Relaxed structures from a DFT study of Re on Si's site at the perfect screw dislocation in Si (Fd-3m)

They can include metastable forms and reference structures, such as a clean host or a free molecule. Learned potentials proposed many of the starting structures, and made any amorphous part.

The defect in the dipole's cell (ReSi575, charge +1), relaxed in r2SCAN with forces of up to 0.15 eV/Å left:
576
Lattice="20.3435 -18.8596 1.9249 19.8426 18.8596 -1.9245 0 0 15.3992" pbc="T T T"
Si 28.894 9.824 -0.975
Si 26.656 9.091 -0.764
Si 13.278 8.962 -0.681
Si 24.47 5.891 -0.566
Si 13.278 6.606 -0.622
Si 15.499 9.767 -0.554
Si 22.198 9.833 -0.558
Si 24.407 13.009 -0.591
Si 17.77 5.871 -0.471
Si 19.989 6.674 -0.47
Si 19.975 9.032 -0.509
Si 15.492 12.127 -0.517
Si 22.187 12.196 -0.498
Si 17.712 12.927 -0.451
Si 17.805 3.516 -0.327
Si 17.685 15.284 -0.316
Si 19.898 16.098 -0.299
Si 15.751 0.363 -0.022
Si 22.474 0.418 0.041
Si 39.033 0.377 0.006
Si 19.832 18.451 -0.049
Si 13.582 -0.451 0.052
Si 5.586 0.438 0.078
Si 28.639 0.614 0.195
Si 20.189 -2.739 0.282
Si 13.509 -2.809 0.363
Si 5.48 2.782 0.359
Si 34.51 3.475 0.373
Si 24.68 -3.481 0.481
Si 32.286 2.663 0.49
Si 11.321 -3.698 0.641
Si 7.714 3.504 0.613
Si 11.309 -6.015 0.713
Si 7.706 5.878 0.714
Si 30.027 6.687 0.817
Si 29.137 -9.033 0.94
Si 29.123 -6.667 0.884
Si 26.789 -2.438 0.946
Si 30.028 9.041 0.901
Si 9.055 -6.679 1.031
Si 9.919 9.011 0.992
Si 27.776 6.039 1.121
Si 9.922 6.647 1.06
Si 31.338 -5.893 1.208
Si 27.745 3.738 1.188
Si 12.153 9.759 1.202
Si 25.546 9.85 1.214
Si 31.316 -3.515 1.31
Si 14.41 5.841 1.346
Si 23.326 9.046 1.345
Si 25.541 12.215 1.284
Si 6.758 -2.665 1.371
Si 25.738 2.482 1.407
Si 12.207 2.676 1.353
Si 16.633 6.64 1.43
Si 23.343 6.68 1.361
Si 16.622 8.998 1.385
Si 18.844 9.798 1.417
Si 14.366 12.912 1.396
Si 21.05 12.96 1.45
Si 4.538 -3.487 1.49
Si 33.549 -2.794 1.543
Si 14.43 3.483 1.49
Si 21.119 5.889 1.454
Si 18.831 12.156 1.467
Si 10.288 -0.548 1.605
Si 18.943 2.73 1.624
Si 21.161 3.528 1.586
Si 21.019 15.317 1.597
Re 26.399 0.002 1.651
Si 33.4 -0.449 1.811
Si 23.904 -0.329 1.918
Si 2.181 0.411 1.901
Si 12.41 0.353 1.885
Si 19.034 0.38 1.901
Si 35.644 0.354 1.908
Si 16.815 -0.429 1.954
Si 6.67 -0.341 2.025
Si 19.143 -16.129 2.176
Si 21.355 -15.314 2.199
Si 21.318 -3.519 2.239
Si 16.844 -2.781 2.194
Si 21.338 -12.959 2.335
Si 19.102 -6.691 2.349
Si 14.628 -3.583 2.292
Si 23.517 -2.677 2.319
Si 35.633 2.699 2.253
Si 4.353 3.567 2.286
Si 16.876 -12.218 2.367
Si 23.557 -12.159 2.416
Si 16.876 -9.857 2.423
Si 19.098 -9.053 2.388
Si 14.637 -5.938 2.421
Si 21.321 -5.882 2.373
Si 14.652 -13.02 2.45
Si 23.557 -9.803 2.454
Si 25.784 -6.655 2.549
Si 10.153 -2.772 2.509
Si 31.159 3.501 2.53
Si 12.419 -9.08 2.613
Si 25.776 -9.005 2.603
Si 12.421 -6.733 2.624
Si 28.036 -3.607 2.71
Si 28.551 0.63 2.684
Si 8.81 2.865 2.66
Si 31.156 5.861 2.669
Si 28.027 -5.939 2.79
Si 8.707 0.559 2.933
Si 28.892 9.828 2.881
Si 7.932 -5.866 3.023
Si 28.92 2.903 3.005
Si 32.494 -6.748 3.123
Si 7.943 -3.497 3.147
Si 11.055 5.846 3.054
Si 26.668 6.709 3.109
Si 26.661 9.069 3.116
Si 11.06 3.48 3.186
Si 24.479 5.833 3.239
Si 13.28 6.631 3.232
Si 13.271 8.994 3.174
Si 24.403 12.998 3.247
Si 30.207 -2.795 3.269
Si 24.534 3.432 3.296
Si 19.971 9.024 3.336
Si 15.497 9.778 3.295
Si 22.194 9.822 3.282
Si 15.485 12.136 3.331
Si 22.184 12.186 3.346
Si 17.761 5.864 3.373
Si 19.984 6.663 3.368
Si 17.705 12.936 3.399
Si 34.691 -3.59 3.451
Si 36.905 -2.788 3.548
Si 3.385 -2.721 3.472
Si 15.573 2.696 3.469
Si 22.303 2.721 3.508
Si 17.793 3.506 3.507
Si 17.678 15.294 3.536
Si 19.89 16.104 3.554
Si 22.461 0.358 3.723
Si 3.23 -0.38 3.817
Si 20.217 -0.411 3.811
Si 36.84 -0.433 3.774
Si 32.347 0.346 3.838
Si 15.624 0.354 3.824
Si 39.053 0.378 3.827
Si 19.811 18.455 3.822
Si 26.522 -0.742 3.872
Si 13.393 -0.458 3.929
Si 5.398 0.432 3.897
Si 22.484 -16.099 4.099
Si 18.011 -15.353 4.131
Si 17.961 -3.566 4.135
Si 20.173 -2.758 4.121
Si 30.166 -0.536 4.083
Si 13.492 -2.802 4.209
Si 5.467 2.79 4.213
Si 34.498 3.476 4.239
Si 17.995 -12.995 4.273
Si 24.68 -12.94 4.344
Si 20.216 -12.19 4.269
Si 20.212 -9.832 4.316
Si 15.76 -6.722 4.334
Si 22.43 -6.677 4.321
Si 17.978 -5.923 4.266
Si 24.64 -3.54 4.289
Si 13.539 -12.233 4.421
Si 15.758 -9.08 4.363
Si 22.434 -9.036 4.367
Si 24.654 -5.896 4.437
Si 32.271 2.677 4.372
Si 26.905 -12.163 4.522
Si 13.541 -9.881 4.492
Si 26.906 -9.81 4.545
Si 11.265 -5.899 4.548
Si 11.258 -3.524 4.455
Si 7.654 3.678 4.503
Si 26.922 -2.915 4.592
Si 7.667 5.996 4.585
Si 30.016 6.649 4.66
Si 30.016 9.013 4.746
Si 29.142 -9.082 4.81
Si 29.153 -6.736 4.765
Si 9.048 -6.668 4.889
Si 9.922 6.65 4.918
Si 9.93 9.003 4.863
Si 31.394 -6.03 5.045
Si 27.8 5.871 4.988
Si 31.404 -3.707 5.115
Si 27.816 3.49 5.063
Si 12.156 9.767 5.084
Si 25.53 9.868 5.056
Si 25.526 12.224 5.135
Si 6.766 -2.697 5.191
Si 12.213 2.65 5.23
Si 14.406 5.83 5.193
Si 23.342 6.649 5.175
Si 16.62 8.997 5.232
Si 23.325 9.027 5.175
Si 4.543 -3.504 5.328
Si 25.6 2.708 5.28
Si 14.435 3.467 5.34
Si 21.115 5.88 5.288
Si 16.629 6.636 5.276
Si 18.843 9.798 5.261
Si 18.832 12.159 5.312
Si 14.373 12.91 5.26
Si 21.053 12.968 5.292
Si 33.581 -2.815 5.387
Si 21.146 3.518 5.41
Si 21.026 15.327 5.441
Si 8.687 0.528 5.457
Si 18.928 2.724 5.456
Si 33.586 -0.452 5.653
Si 6.565 -0.374 5.731
Si 16.819 -0.437 5.737
Si 19.026 0.371 5.686
Si 25.637 0.368 5.709
Si 35.769 0.355 5.746
Si 23.425 -0.41 5.772
Si 2.178 0.41 5.799
Si 12.304 0.324 5.873
Si 19.15 -16.13 6.019
Si 21.363 -15.323 6.045
Si 16.828 -2.786 6.031
Si 14.616 -3.593 6.136
Si 21.29 -3.546 6.081
Si 35.659 2.697 6.094
Si 4.349 3.567 6.143
Si 21.342 -12.966 6.184
Si 16.871 -12.221 6.222
Si 19.092 -9.06 6.241
Si 19.088 -6.702 6.203
Si 21.307 -5.902 6.224
Si 23.507 -2.747 6.156
Si 14.648 -13.023 6.311
Si 23.562 -12.169 6.267
Si 16.87 -9.861 6.276
Si 23.556 -9.813 6.307
Si 14.631 -5.949 6.261
Si 12.405 -9.089 6.434
Si 12.406 -6.731 6.426
Si 25.781 -6.686 6.404
Si 8.821 2.749 6.37
Si 31.113 3.485 6.409
Si 25.784 -9.043 6.451
Si 10.163 -2.883 6.502
Si 31.129 5.853 6.53
Si 28.02 -5.966 6.643
Si 28.042 -3.626 6.585
Si 30.309 -0.589 6.631
Si 28.889 9.815 6.723
Si 10.271 -0.579 6.78
Si 7.914 -5.864 6.88
Si 11.039 5.842 6.91
Si 26.654 6.722 6.91
Si 26.654 9.072 6.935
Si 32.498 -6.737 7.027
Si 7.912 -3.498 7.025
Si 30.267 -2.895 6.967
Si 28.905 2.758 7.024
Si 11.031 3.473 7.016
Si 13.278 8.962 7.026
Si 24.447 5.9 7.105
Si 13.278 6.605 7.082
Si 15.498 9.767 7.149
Si 22.196 9.831 7.114
Si 24.406 13.01 7.104
Si 24.467 3.535 7.203
Si 17.767 5.869 7.217
Si 19.988 6.666 7.21
Si 19.974 9.029 7.18
Si 15.491 12.127 7.188
Si 22.185 12.195 7.187
Si 34.695 -3.594 7.312
Si 3.402 -2.721 7.314
Si 15.586 2.701 7.321
Si 17.71 12.928 7.251
Si 36.903 -2.788 7.411
Si 22.248 2.752 7.363
Si 17.798 3.512 7.354
Si 17.683 15.286 7.388
Si 19.896 16.099 7.403
Si 32.352 0.314 7.546
Si 22.256 0.402 7.639
Si 19.825 18.453 7.649
Si 13.581 -0.453 7.738
Si 3.357 -0.377 7.675
Si 20.065 -0.413 7.679
Si 26.674 -0.426 7.687
Si 36.831 -0.436 7.664
Si 15.751 0.359 7.652
Si 39.03 0.379 7.697
Si 5.585 0.438 7.779
Si 22.478 -16.095 7.96
Si 18.027 -15.347 7.977
Si 17.941 -3.57 7.98
Si 20.151 -2.763 7.965
Si 28.765 0.541 7.952
Si 18.003 -12.991 8.121
Si 20.222 -12.187 8.116
Si 17.961 -5.927 8.116
Si 24.642 -3.525 8.142
Si 13.505 -2.811 8.06
Si 5.481 2.783 8.061
Si 34.512 3.466 8.074
Si 24.682 -12.937 8.205
Si 20.216 -9.83 8.165
Si 15.747 -9.085 8.214
Si 22.437 -9.031 8.216
Si 15.742 -6.727 8.185
Si 22.432 -6.673 8.172
Si 32.293 2.644 8.185
Si 13.519 -12.231 8.274
Si 13.519 -9.866 8.34
Si 24.655 -5.882 8.283
Si 11.319 -3.701 8.34
Si 26.86 -2.725 8.344
Si 7.715 3.504 8.316
Si 26.899 -12.142 8.423
Si 26.904 -9.793 8.428
Si 11.306 -6.02 8.412
Si 7.707 5.878 8.421
Si 30.014 6.675 8.519
Si 29.149 -6.715 8.625
Si 30.019 9.034 8.602
Si 29.144 -9.068 8.67
Si 9.052 -6.685 8.73
Si 9.914 9.02 8.728
Si 27.76 6.012 8.825
Si 9.92 6.651 8.78
Si 31.356 -5.912 8.911
Si 27.748 3.692 8.887
Si 12.153 9.759 8.911
Si 25.543 9.857 8.904
Si 31.349 -3.535 9.009
Si 14.415 5.838 9.047
Si 23.314 6.722 9.025
Si 23.314 9.075 9.025
Si 25.541 12.22 8.979
Si 6.758 -2.665 9.069
Si 12.213 2.673 9.055
Si 21.103 5.902 9.146
Si 16.639 6.635 9.129
Si 16.626 8.995 9.084
Si 18.848 9.794 9.113
Si 14.365 12.91 9.106
Si 21.052 12.954 9.145
Si 4.537 -3.486 9.188
Si 33.574 -2.806 9.243
Si 25.566 2.79 9.151
Si 14.436 3.479 9.192
Si 18.832 12.154 9.165
Si 10.298 -0.548 9.305
Si 18.912 2.733 9.315
Si 21.122 3.543 9.273
Si 21.019 15.313 9.296
Si 25.475 0.424 9.447
Si 33.443 -0.459 9.5
Si 16.771 -0.434 9.649
Si 23.321 -0.397 9.606
Si 2.176 0.413 9.601
Si 12.424 0.351 9.585
Si 18.966 0.384 9.594
Si 35.671 0.356 9.601
Si 6.672 -0.341 9.723
Si 19.145 -16.127 9.875
Si 21.357 -15.311 9.9
Si 21.273 -3.545 9.927
Si 16.834 -2.787 9.895
Si 21.339 -12.955 10.036
Si 19.085 -6.703 10.049
Si 14.621 -3.589 9.992
Si 23.48 -2.733 9.99
Si 35.643 2.701 9.952
Si 4.354 3.572 9.987
Si 16.874 -12.225 10.068
Si 23.558 -12.153 10.118
Si 16.87 -9.864 10.123
Si 19.091 -9.061 10.089
Si 14.631 -5.944 10.122
Si 21.302 -5.9 10.07
Si 14.65 -13.028 10.15
Si 23.56 -9.794 10.158
Si 10.157 -2.771 10.209
Si 31.154 3.488 10.225
Si 12.412 -9.088 10.312
Si 25.779 -8.99 10.307
Si 12.415 -6.74 10.325
Si 25.785 -6.635 10.256
Si 28.028 -3.502 10.395
Si 28.818 0.576 10.449
Si 8.814 2.862 10.361
Si 31.15 5.854 10.369
Si 28.018 -5.87 10.472
Si 8.711 0.556 10.63
Si 28.894 9.84 10.579
Si 7.933 -5.863 10.72
Si 28.903 2.883 10.728
Si 32.491 -6.748 10.84
Si 7.945 -3.495 10.845
Si 11.06 5.839 10.758
Si 26.659 6.741 10.802
Si 26.661 9.093 10.809
Si 11.065 3.474 10.89
Si 24.424 5.991 10.948
Si 13.285 6.628 10.935
Si 13.274 8.992 10.878
Si 24.403 13.001 10.945
Si 30.24 -2.776 10.952
Si 24.413 3.658 11.017
Si 19.972 9.026 11.037
Si 15.501 9.774 10.998
Si 22.195 9.825 10.985
Si 15.487 12.133 11.037
Si 22.185 12.186 11.046
Si 17.765 5.862 11.077
Si 19.984 6.667 11.075
Si 17.707 12.933 11.102
Si 34.687 -3.593 11.168
Si 3.384 -2.72 11.171
Si 26.789 -0.387 11.231
Si 15.578 2.695 11.175
Si 22.236 2.779 11.221
Si 17.796 3.504 11.221
Si 17.677 15.292 11.241
Si 36.902 -2.789 11.257
Si 19.891 16.099 11.256
Si 3.228 -0.379 11.515
Si 20.077 -0.404 11.543
Si 36.842 -0.434 11.484
Si 15.632 0.355 11.546
Si 22.249 0.423 11.5
Si 32.472 0.353 11.55
Si 39.055 0.379 11.532
Si 19.811 18.452 11.526
Si 13.401 -0.458 11.639
Si 5.398 0.433 11.594
Si 22.485 -16.096 11.8
Si 18.019 -15.349 11.832
Si 17.958 -3.568 11.838
Si 20.17 -2.754 11.826
Si 30.349 -0.544 11.827
Si 13.498 -2.802 11.913
Si 5.468 2.791 11.911
Si 34.51 3.489 11.936
Si 18 -12.99 11.973
Si 24.683 -12.932 12.045
Si 20.221 -12.182 11.97
Si 20.218 -9.821 12.016
Si 15.756 -6.724 12.035
Si 22.439 -6.652 12.021
Si 17.975 -5.924 11.968
Si 24.637 -3.473 11.98
Si 13.537 -12.239 12.12
Si 15.756 -9.082 12.064
Si 22.44 -9.014 12.068
Si 24.66 -5.84 12.134
Si 32.287 2.682 12.065
Si 26.906 -12.15 12.223
Si 13.537 -9.885 12.192
Si 26.904 -9.793 12.249
Si 11.268 -5.895 12.249
Si 11.262 -3.521 12.156
Si 26.841 -2.625 12.166
Si 7.655 3.679 12.199
Si 7.667 5.998 12.281
Si 30.024 6.671 12.355
Si 30.022 9.031 12.444
Si 29.119 -9.007 12.52
Si 29.105 -6.625 12.496
Si 9.922 9.022 12.547
Si 9.05 -6.659 12.588
Si 9.919 6.662 12.608
Si 27.802 5.926 12.679
Si 31.378 -6.011 12.752
Si 31.365 -3.692 12.839
Si 25.498 0.64 12.836
Si 27.812 3.562 12.752
Si 12.151 9.776 12.781
Si 25.529 9.882 12.758
Si 25.527 12.233 12.834
Si 6.768 -2.696 12.89
Si 12.219 2.644 12.931
Si 25.542 2.956 12.932
Si 14.411 5.827 12.895
Si 23.331 6.694 12.926
Si 16.625 8.994 12.934
Si 23.319 9.056 12.9
Si 4.544 -3.502 13.026
Si 14.439 3.464 13.047
Si 21.111 5.901 13.009
Si 16.635 6.633 12.982
Si 18.848 9.797 12.966
Si 18.837 12.157 13.013
Si 14.366 12.913 12.961
Si 21.058 12.962 12.997
Si 33.559 -2.811 13.099
Si 21.03 15.322 13.142
Si 8.688 0.527 13.153
Si 18.936 2.733 13.18
Si 21.148 3.546 13.154
Si 33.614 -0.453 13.4
Si 6.566 -0.374 13.429
Si 23.419 -0.355 13.425
Si 16.827 -0.428 13.479
Si 2.178 0.41 13.5
Si 19.034 0.385 13.467
Si 35.788 0.357 13.47
Si 12.309 0.322 13.581
Si 19.153 -16.128 13.72
Si 21.366 -15.317 13.746
Si 16.841 -2.78 13.742
Si 14.627 -3.587 13.84
Si 21.317 -3.51 13.79
Si 35.66 2.701 13.796
Si 4.35 3.569 13.841
Si 21.348 -12.958 13.884
Si 16.879 -12.211 13.921
Si 19.1 -9.045 13.941
Si 19.102 -6.685 13.903
Si 21.323 -5.873 13.925
Si 23.541 -2.695 13.868
Si 14.657 -13.012 14.011
Si 23.567 -12.152 13.966
Si 16.878 -9.851 13.976
Si 23.563 -9.793 14.006
Si 14.637 -5.942 13.963
Si 12.411 -9.079 14.134
Si 25.789 -9.003 14.149
Si 12.412 -6.723 14.126
Si 25.779 -6.635 14.102
Si 8.82 2.749 14.066
Si 31.118 3.49 14.098
Si 10.165 -2.881 14.202
Si 31.131 5.862 14.224
Si 30.266 -0.553 14.347
Si 27.956 -5.742 14.353
Si 27.888 -3.307 14.379
Si 10.27 -0.577 14.481
Si 7.916 -5.858 14.581
Si 11.04 5.839 14.595
Si 26.659 6.748 14.614
Si 32.485 -6.728 14.729
Si 7.914 -3.494 14.725
Si 30.206 -2.854 14.681
Si 28.89 2.833 14.717
Si 11.03 3.472 14.709
Si 26.417 0.172 14.823
Si 34.68 -3.592 15.017
Si 3.405 -2.722 15.014
Si 15.592 2.704 15.031
Si 24.534 3.523 15.001
Si 36.895 -2.788 15.113
Si 22.305 2.754 15.081
Si 32.32 0.338 15.256
Si 3.359 -0.379 15.374
Si 20.214 -0.386 15.423
Si 36.836 -0.438 15.384
Si 22.479 -16.096 15.659
Si 18.029 -15.343 15.677
Si 17.97 -3.551 15.686
Si 18.007 -12.987 15.82
Si 20.225 -12.18 15.815
Si 17.977 -5.911 15.818
Si 24.684 -12.935 15.901
Si 20.222 -9.822 15.864
Si 15.754 -9.076 15.914
Si 22.441 -9.015 15.915
Si 15.755 -6.716 15.886
Si 22.446 -6.655 15.873
Si 13.523 -12.224 15.972
Si 13.524 -9.858 16.039
Si 24.663 -5.84 15.987
Si 26.9 -12.135 16.116
Si 26.903 -9.784 16.116
